DFT results

Q: What does WC give for Pb2ZrRuO6 (space group C2/m)?
A: The magnetic moment is 0.20 μB/atom.

Q: What does PBE give for trigonal Ni2PBr (space group P3m1, no. 156)?
A: The magnetic moment is 0.24 μB/atom.